First-principles data

a-InGaZnO4 (low density, 5.24 g/cc), Ga atom (neighbours O at 1.81, 1.84 and 1.87 Å; H at 1.62 Å; nearest metal Zn at 3.13 Å; 1.6 Å from the defect) at an O vacancy holding one H (charge +1; as H on metal; the missing O was bonded to 1 In, 1 Ga and 1 Zn; nearest metals Ga at 1.6 Å, Zn at 2.1 Å, In at 2.5 Å, Zn at 3.0 Å and In at 3.6 Å); HSE06 on r2SCAN geometries (remark: such values missed their lab check; a learned potential made the glass; the sign means little, as η is near 1); quadrupole coupling C_Q of ⁷¹Ga -13.1 MHz; field-gradient asymmetry η 0.98
amorphous Ga2O3, Ga atom (bonded to 4 O at 1.80 to 1.89 Å) (the higher in coupling of 2 such), defect-free, quenched sample 3; LAK on r2SCAN geometries (remark: such values missed their lab check; a learned potential made the glass); quadrupole coupling C_Q of ⁷¹Ga 23.8 MHz
amorphous mixed oxide of indium, gallium and zinc in the atomic proportions 1:3:2, Ga atom (bonded to 4 O; 3.14 Å from the defect) at interstitial H (charge -1; as a hydroxyl; nearest metals Zn at 2.6 Å, In at 2.6 Å, In at 2.7 Å, Ga at 3.0 Å and Ga at 3.1 Å); HSE06 on r2SCAN geometries (remark: such values missed their lab check; a learned potential made the glass; metals trap two of the electrons, and in HSE06 such forms are almost never as stable as charge +1); quadrupole coupling C_Q of ⁷¹Ga -12.2 MHz